Q: What does RPBE//r²SCAN+rVV10 give for the etch step (*Si)3SiCl + Cl(g) → (*Si)2SiCl2 + *Si• (Cl• breaking the Si-Si back bond) on Si(111) with one Cl on each top Si atom (1.15 nm^2 surface supercell) (remark: not checked against measurements; without the halogen atom's spin-orbit coupling)?
A: The reactant adsorption energy before reaction (negative means binding) is -0.16 eV and the energy of the product relative to the separated reactants is 0.41 eV.